When a C atom (in C9H24N3O3Zr; bonded to H, N, C and O) of the adsorbed product of the step O-Zr(NEtMe)3* + O3 → O-Zr(NEtMe)2(NMeCHMe-OOOH)* (earlier: Zr(NEtMe)4 binds at O-H and loses NEtMe as HNEtMe) on α-cristobalite SiO2(101) with 4.9 single silanols per nm² (coverage 0.61 per nm²) is calculated with r2SCAN ΔSCF on r2SCAN+rVV10 geometries (remark: not checked against measurements; the product may have lower forms), the ΔBE C 1s vs. C bonded to 2 H, N and C in Zr(NEtMe)4(g) is 1.23 eV, the initial-state part of the C 1s shift (relative to C bonded to 2 H, N and C in gaseous Zr(NEtMe)4) is 2.16 eV and the final-state (screening) part of the C 1s shift (relative to C bonded to 2 H, N and C in gaseous Zr(NEtMe)4) is -0.93 eV.

When a defect pair of substitutional Si on the B site and substitutional C on the B site in h-boron nitride (at the measured lattice, charge 0, atom: C with 3 N at 1.33 to 1.40 Å, part of the defect) is calculated with PBEsol ΔSCF on r2SCAN geometries (remark: such values missed their lab check; less sure, as charge may have moved towards the hole), the C 1s binding energy minus that of carbon substituting for nitrogen in charge state -1 is 7.49 eV.

We ran RPBE ΔSCF on r2SCAN+rVV10 geometries on a C atom (bonded to H and 2 C, and to Ti of the surface) of intact adsorbed RuCp2 on clean C54 TiSi2(001) surface (coverage 0.64 × 10¹⁴ cm⁻²) (remark: not checked against measurements; the thin slab distorts; the surface is metastable, as it has a lower form; partly dissociated, with a bond stretched by over 18%; a bond of the surface opens) and found that its work-function-corrected C 1s BE shift (adsorbate-free surface Φ added) relative to C bonded to H, 2 C and Ru in gas-phase Ru(C5H5)2 is -2.67 eV.

We ran HSE06 ΔSCF on a C atom (bonded to 1 H at 1.09 Å and 3 Si at 1.86 to 1.87 Å; bonded to the added H; 3.9 Å into the 4H-SiC from the interface at the Si face (0001) of 4H-SiC) at a Si vacancy with added 3 H (charge -1; 3.4 Å into the 4H-SiC from the interface at the Si face (0001) of 4H-SiC) in a stack of SiO2 on polar 4H-SiC surfaces (remark: atoms' shifts narrowly missed their lab check; one small model of the interface) and found that its C 1s CLS vs. the mean BE inside defect-free 4H-SiC is -0.49 eV.

We ran PBEsol ΔSCF on r2SCAN+rVV10 geometries on a C atom (in C3H9Si; bonded to 3 H and Si; one of 3 alike) of reacted SiMe3Cl (split into C3H10OSi (with OH from the slab, with no bond to the surface) and Cl (on Zn)) on wurtzite ZnO(10-10) hydroxylated to 3.0 terminal and 3.0 bridging OH plus 3.0 adsorbed H2O per nm² (coverage 0.75 × 10¹⁴ cm⁻²) (remark: not checked against measurements; other products may be lower) and found that its C 1s photoelectron line shift in binding energy, with C coordinated to 3 H and one Si in TMCS vapor set to zero is -1.38 eV.

We ran r2SCAN ΔSCF on r2SCAN+rVV10 geometries on a C atom (bonded to 3 H and N; C-N 1.49 Å; one of 6 alike) of intact adsorbed Ti(NMe2)4 on bare β-Si3N4 (0001) surface (coverage 0.67 × 10¹⁴ cm⁻²) (remark: not checked against measurements; the surface is metastable, as it has a lower form; at best metastable, as a reacted form is lower) and found that its ΔBE(C 1s) referenced to C with 3 H neighbors and one N neighbor in gaseous Ti(NMe2)4, 8-atom average is 0.51 eV, its initial-state part of the C 1s shift (relative to C bonded to 3 H and N in gaseous Ti(NMe2)4, a mean over 8 such atoms) is 1.82 eV and its final-state (screening) part of the C 1s shift (relative to C bonded to 3 H and N in gaseous Ti(NMe2)4, a mean over 8 such atoms) is -1.31 eV.

We ran RPBE ΔSCF on r2SCAN+rVV10 geometries on a C atom (bonded to H and 2 C, and to Ni of the surface; one of 2 alike) of adsorbed MgCp2 (with a ligand detached from its metal) on bare NiSi(010), in the setting Pnma, whose b is the shortest axis (coverage 0.89 per nm²) (remark: not checked against measurements; the thin slab distorts; the surface is metastable, as it has a lower form; partly dissociated, with a bond stretched by over 18%; at best metastable, as a reacted form is lower) and found that its core-level C 1s binding-energy shift (relative to C bonded to H, 2 C and Mg in gaseous MgCp2, after adding the adsorbate-free surface's work function) is -1.15 eV.

When a C atom (bonded to 3 H and C) of intact adsorbed Si(nPr)Cl3 on OH-terminated m-ZrO2(-111) (4.5 bridging OH nm⁻²) (coverage 0.75 × 10¹⁴ cm⁻²) is calculated with r2SCAN ΔSCF on r2SCAN+rVV10 geometries (remark: not checked against measurements; partly dissociated, with a bond stretched by over 18%; at best metastable, as a reacted form is lower; a bond of the surface opens), the core-level C 1s binding-energy shift (relative to C bonded to 3 H and C in gaseous Si(nPr)Cl3) is -1.50 eV, the initial-state part of the C 1s shift (relative to C bonded to 3 H and C in gaseous Si(nPr)Cl3) is -0.73 eV and the final-state (screening) part of the C 1s shift (relative to C bonded to 3 H and C in gaseous Si(nPr)Cl3) is -0.77 eV.

When a C atom (in C5H12AlO; bonded to H, O and 2 C) of reacted AlMe2(OiPr) (split into C5H12AlO (on Ta) and H (on Ta)) on clean (110) surface of tantalum (coverage 0.81 × 10¹⁴ cm⁻²) is calculated with PBEsol ΔSCF on r2SCAN+rVV10 geometries (remark: not checked against measurements; other products may be lower), the core-level C 1s binding-energy shift (relative to C bonded to H, O and 2 C in gaseous AlMe2(OiPr), after adding the adsorbate-free surface's work function) is -0.37 eV.

When a C atom (in C6H18N3Ti; bonded to 3 H and N; one of 6 alike) of reacted Ti(NMe2)4 (split into C6H18FN3Ti (with F from the slab, with no bond to the surface) and C2H6N (on Si)) on Si(100)-(2×1), with one F on each dimer atom (coverage 0.85 per nm²) is calculated with PBEsol ΔSCF on r2SCAN+rVV10 geometries (remark: not checked against measurements; other products may be lower), the ΔBE(C 1s) referenced to C with 3 H neighbors and one N neighbor in gaseous Ti(NMe2)4, 8-atom average is 0.59 eV.

When a C atom (in C2H3O2; bonded to 2 O and C) of reacted acetic acid (split into C2H3O2 (on In) and H (on O)) on hydroxylated bixbyite In2O3(111) substrate with 3.4 × 10¹⁴ bridging OH groups/cm² (coverage 0.56 × 10¹⁴ cm⁻²) is calculated with HSE06 ΔSCF on r2SCAN+rVV10 geometries (remark: not checked against measurements; other products may be lower; less sure, as electrons probably drifted into a level that the hole pulls down), the ΔBE(C 1s) vs. C bonded to 2 O and C in AcOH(g) is -2.13 eV.

When a C atom (bonded to 3 H and C) of intact adsorbed Pt(MeCp)Me3 on amorphous InGaZnO4 with a surface OH density of 6.9 nm⁻² (coverage 0.86 × 10¹⁴ cm⁻²) is calculated with r2SCAN ΔSCF on r2SCAN+rVV10 geometries (remark: not checked against measurements; one small patch, and a learned potential made the glass; the surface is metastable, as it has a lower form; partly dissociated, with a bond stretched by over 18%; a bond of the surface opens), the core-level C 1s binding-energy shift (relative to C bonded to 3 H and C in gaseous Pt(MeCp)Me3) is -1.10 eV, the initial-state part of the C 1s shift (relative to C bonded to 3 H and C in gaseous Pt(MeCp)Me3) is -0.26 eV and the final-state (screening) part of the C 1s shift (relative to C bonded to 3 H and C in gaseous Pt(MeCp)Me3) is -0.84 eV.

When a C atom (bonded to H and 2 C, and to N of the surface) of intact adsorbed Ru(EtCp)2 on clean AlN(10-10) (coverage 0.59 × 10¹⁴ cm⁻²) is calculated with HSE06 ΔSCF on r2SCAN+rVV10 geometries (remark: not checked against measurements; partly dissociated, with a bond stretched by over 18%), the core-level C 1s binding-energy shift (relative to C bonded to H, 2 C and Ru in gaseous Ru(EtCp)2, 1.43, 1.43 and 2.18 Å from its heavy neighbours) is 0.87 eV.

We ran r2SCAN ΔSCF on r2SCAN+rVV10 geometries on a C atom (bonded to H and 2 C; one of 5 alike) of intact adsorbed aniline on clean MgO(100) (coverage 0.71 × 10¹⁴ cm⁻²) (remark: not checked against measurements) and found that its C 1s BE shift vs. C bound to H and 2 C in aniline vapor, averaged over 5 such atoms is -0.30 eV, its initial-state part of the C 1s shift (relative to C bonded to H and 2 C in gaseous aniline, a mean over 5 such atoms) is 0.66 eV and its final-state (screening) part of the C 1s shift (relative to C bonded to H and 2 C in gaseous aniline, a mean over 5 such atoms) is -0.96 eV.

When a C atom (bonded to H and 2 C, and to 3 Co of the surface; one of 2 alike) of intact adsorbed Mo(C6H6)2 on clean (0001) surface of cobalt (coverage 1.19 × 10¹⁴ cm⁻²) is calculated with RPBE ΔSCF on r2SCAN+rVV10 geometries (remark: not checked against measurements; partly dissociated, with a bond stretched by over 18%), the core-level C 1s binding-energy shift (relative to C bonded to H, 2 C and Mo in gaseous Mo(C6H6)2, after adding the adsorbate-free surface's work function) is -0.46 eV.

When a C atom (in C6H16HfN2; bonded to 3 H and N; one of 2 alike) of the adsorbed product of the step O-H* + O-Hf(NEtMe)3* → (O)2Hf(NEtMe)2* + HNEtMe (earlier: Hf(NEtMe)4 binds at O-H and loses NEtMe as HNEtMe) on hydroxylated (0001) slab of hexagonal La2O3 (OH coverage: 10.0 nm⁻²) (coverage 0.83 × 10¹⁴ cm⁻²) is calculated with r2SCAN ΔSCF on r2SCAN+rVV10 geometries (remark: not checked against measurements; one of several forms of this termination; the surface is metastable, as it has a lower form; the product may have lower forms; a little less sure, as it converged slowly), the C 1s CLS referenced to C bonded to 3 H and N in free Hf(NMeEt)4, average of 4 like atoms is -1.74 eV and the C 1s CLS final-state contribution (ref. C bonded to 3 H and N, gaseous Hf(NEtMe)4, mean over 4 such atoms) is -0.78 eV.